DFT results

calcium and zirconium co-doped GaN, rocksalt phase, at 25% and 25% of the cation sites, respectively, cell and ions relaxed to zero stress, single Ga24Ca12Zr12N48 SQS cell
functional: HSE06 on r2SCAN+rVV10 geometries
remark: the same calculation in r2SCAN+rVV10 missed its lab check
energy difference from the wurtzite phase, E − E_wurtzite: 184.9 meV per formula unit

zinc blende GaN doped with 4.17% Sc on the cation sites, cell and ions relaxed to zero stress, single Ga46Sc2N48 SQS cell
functional: HSE06 on r2SCAN+rVV10 geometries
remark: not checked against measurements
energy difference from the wurtzite phase, E − E_wurtzite: 23.4 meV per formula unit

zinc blende GaN with Y on 25% of the cation sites, stress-free, one quasi-random Ga36Y12N48 cell
functional: HSE06 on r2SCAN+rVV10 geometries
remark: not checked against measurements
energy difference from the wurtzite phase, E − E_wurtzite: 82.9 meV per formula unit

layered h-AlN (constrained flat) with 25% B on the cation sublattice and the dopants successively filling adjacent c-planes, no applied stress or strain, modeled with an Al36B12N48 cell
functional: r²SCAN
remark: not checked against measurements
energy difference from the wurtzite phase, E − E_wurtzite: 565.5 meV per formula unit

zinc blende AlN doped with 8.33% Er on the cation sites, cell and ions relaxed to zero stress, single Al44Er4N48 SQS cell
functional: HSE06 on r2SCAN+rVV10 geometries
remark: not checked against measurements
energy difference from the wurtzite phase, E − E_wurtzite: 64.3 meV per formula unit

Ca+Hf co-substituted GaN in the zinc blende structure (cation site fractions: Ca 12.5%, Hf 12.5%), cell and ions relaxed to zero stress, single Ga36Ca6Hf6N48 SQS cell
functional: r2SCAN+rVV10
remark: not checked against measurements
energy difference from the wurtzite phase, E − E_wurtzite: 36.7 meV per formula unit

zinc blende AlN with O on 12.5% of the anion sites and compensating vacancies on 4.17% of the cation sites, stress-free, Al46N42O6 cell
functional: HSE06 on r2SCAN+rVV10 geometries
remark: not checked against measurements
energy difference from the wurtzite phase, E − E_wurtzite: 55.8 meV per formula unit

zinc blende AlN doped with 8.33% In on the cation sites, cell and ions relaxed to zero stress, single Al44In4N48 SQS cell
functional: PBEsol
remark: not checked against measurements
energy difference from the wurtzite phase, E − E_wurtzite: 44.6 meV per formula unit

Mg-doped layered hexagonal ZnO (75% of cation sites, layers held flat), cell and ions relaxed to zero stress, single Mg36Zn12O48 SQS cell
functional: LDA
remark: not checked against measurements
energy difference from the wurtzite phase, E − E_wurtzite: -55.8 meV per formula unit

layered hexagonal Al0.67Sc0.33N (layers constrained to be planar) co-doped with 2.08% Ca on the cation sublattice and 2.08% O on the anion sublattice, cell and ions relaxed to zero stress, single Al31Sc16CaN47O SQS cell
functional: HSE06 on r2SCAN+rVV10 geometries
remark: not checked against measurements
energy difference from the wurtzite phase, E − E_wurtzite: 77.7 meV per formula unit

zinc blende AlN doped with 33.3% Yb on the cation sites, cell and ions relaxed to zero stress, single Al32Yb16N48 SQS cell
functional: r2SCAN+rVV10
remark: not checked against measurements
energy difference from the wurtzite phase, E − E_wurtzite: 100.8 meV per formula unit

zinc blende AlN doped with 16.7% Nd on the cation sites, cell and ions relaxed to zero stress, single Al40Nd8N48 SQS cell
functional: HSE06 on r2SCAN+rVV10 geometries
remark: not checked against measurements
energy difference from the wurtzite phase, E − E_wurtzite: 71.4 meV per formula unit

calcium and hafnium co-doped Al0.75Sc0.25N, rocksalt phase, at 2.08% and 2.08% of the cation sites, respectively, cell and ions relaxed to zero stress, single Al34Sc12HfCaN48 SQS cell
functional: HSE06 on r2SCAN+rVV10 geometries
remark: the same calculation in r2SCAN+rVV10 missed its lab check
energy difference from the wurtzite phase, E − E_wurtzite: 167.9 meV per formula unit

AlN:Ca,Si (25 and 25 cat%, respectively), layered hexagonal structure with the layers fixed flat, cell and ions relaxed to zero stress, single Al24Ca12Si12N48 SQS cell
functional: LDA
remark: not checked against measurements
energy difference from the wurtzite phase, E − E_wurtzite: 268.7 meV per formula unit

Zn+Zr co-substituted GaN in the zinc blende structure (cation site fractions: Zn 4.17%, Zr 4.17%), cell and ions relaxed to zero stress, single Ga44Zn2Zr2N48 SQS cell
functional: r2SCAN+rVV10
remark: not checked against measurements
energy difference from the wurtzite phase, E − E_wurtzite: 25.5 meV per formula unit

h-BN-like GaN with 18.8% Ge and 6.25% compensating vacancies on the cation sublattice, constrained to be planar, cell and ions relaxed to zero stress, single Ga36Ge9N48 SQS cell
functional: LDA
remark: not checked against measurements
energy difference from the wurtzite phase, E − E_wurtzite: 386.7 meV per formula unit

Sc-doped layered hexagonal GaN (25% of cation sites, layers held flat), cell and ions relaxed to zero stress, single Ga36Sc12N48 SQS cell
functional: r2SCAN+rVV10
remark: not checked against measurements
energy difference from the wurtzite phase, E − E_wurtzite: 268.2 meV per formula unit

zinc-blende GaN doped with 6.25% Zn on the cation sublattice and compensated by 2.08% vacancies on the N sublattice, cell and ions relaxed to zero stress, single Ga45Zn3N47 SQS cell
functional: HSE06 on r2SCAN+rVV10 geometries
remark: not checked against measurements
energy difference from the wurtzite phase, E − E_wurtzite: 6.3 meV per formula unit

zinc blende Ga0.75Sc0.25N doped with 12.5% Gd on the cation sites, cell and ions relaxed to zero stress, single Ga30Sc12Gd6N48 SQS cell
functional: PBEsol
remark: not checked against measurements
energy difference from the wurtzite phase, E − E_wurtzite: 65.8 meV per formula unit

zinc blende Al0.67Sc0.33N doped with 16.7% Ga on the cation sites, cell and ions relaxed to zero stress, single Al24Sc16Ga8N48 SQS cell
functional: r2SCAN+rVV10
remark: not checked against measurements
energy difference from the wurtzite phase, E − E_wurtzite: 93.2 meV per formula unit

zb-AlN:Hf with Hf on 6.25% of cation sites and compensating cation vacancies on 2.08%, cell and ions relaxed to zero stress, single Al44Hf3N48 SQS cell
functional: r²SCAN
remark: not checked against measurements
energy difference from the wurtzite phase, E − E_wurtzite: 63.1 meV per formula unit

Be/O co-substituted zinc-blende Al0.67Sc0.33N with cation-site Be and anion-site O fractions of 2.08% and 2.08% respectively, cell and ions relaxed to zero stress, single Al31Sc16BeN47O SQS cell
functional: PBEsol
remark: not checked against measurements
energy difference from the wurtzite phase, E − E_wurtzite: 101.1 meV per formula unit

layered hexagonal (held flat) Al0.67Sc0.33N with P on 8.33% of the anion sites, cell and ions relaxed to zero stress, single Al32Sc16P4N44 SQS cell
functional: HSE06 on r2SCAN+rVV10 geometries
remark: not checked against measurements
energy difference from the wurtzite phase, E − E_wurtzite: 192.9 meV per formula unit

rock salt AlN with Mg on 4.17% of the cation sites and Hf on 4.17% of the cation sites, stress-free, one quasi-random Al44Mg2Hf2N48 cell
functional: HSE06 on r2SCAN+rVV10 geometries
remark: the same calculation in r2SCAN+rVV10 missed its lab check
energy difference from the wurtzite phase, E − E_wurtzite: 259.6 meV per formula unit

zinc blende GaN with As on 8.33% of the anion sites, stress-free, Ga48N44As4 cell
functional: LDA
remark: not checked against measurements
energy difference from the wurtzite phase, E − E_wurtzite: 6.2 meV per formula unit

rock salt GaN with Zr on 18.8% of the cation sites and compensating vacancies on 6.25% of the cation sites, stress-free, one quasi-random Ga36Zr9N48 cell
functional: PBEsol
remark: the same calculation in r2SCAN+rVV10 missed its lab check
energy difference from the wurtzite phase, E − E_wurtzite: 404.4 meV per formula unit

zinc and tantalum co-doped AlN, rocksalt phase, at 16.7% and 8.33% of the cation sites, respectively, cell and ions relaxed to zero stress, single Al36Zn8Ta4N48 SQS cell
functional: LDA
remark: the same calculation in r2SCAN+rVV10 missed its lab check
energy difference from the wurtzite phase, E − E_wurtzite: 243.1 meV per formula unit

zinc blende Al0.75Sc0.25N with compensating vacancies on 4.17% of the cation sites and compensating vacancies on 4.17% of the N sites, stress-free, one quasi-random Al34Sc12N46 cell
functional: HSE06 on r2SCAN+rVV10 geometries
remark: not checked against measurements
energy difference from the wurtzite phase, E − E_wurtzite: 123.0 meV per formula unit

La-substituted AlN in the rocksalt structure (La cation-site fraction 8.33%), cell and ions relaxed to zero stress, single Al44La4N48 SQS cell
functional: r2SCAN+rVV10
remark: this method missed its lab check
energy difference from the wurtzite phase, E − E_wurtzite: 446.2 meV per formula unit

layered hexagonal (held flat) Al0.67Sc0.33N with compensating vacancies on 2.08% of the cation sites and compensating vacancies on 2.08% of the N sites, cell and ions relaxed to zero stress, single Al31Sc16N47 SQS cell
functional: r2SCAN+rVV10
remark: not checked against measurements
energy difference from the wurtzite phase, E − E_wurtzite: 51.9 meV per formula unit

zinc blende AlN with B on 4.17% of the cation sites, stress-free, one quasi-random Al46B2N48 cell
functional: HSE06 on r2SCAN+rVV10 geometries
remark: not checked against measurements
energy difference from the wurtzite phase, E − E_wurtzite: 50.4 meV per formula unit

held-flat layered hexagonal AlN with O on the anion sublattice (6.25% of sites) and compensating vacancies on the cation sublattice (2.08% of sites), no applied stress or strain, modeled with an Al47N45O3 cell
functional: HSE06 on r2SCAN+rVV10 geometries
remark: not checked against measurements
energy difference from the wurtzite phase, E − E_wurtzite: 197.6 meV per formula unit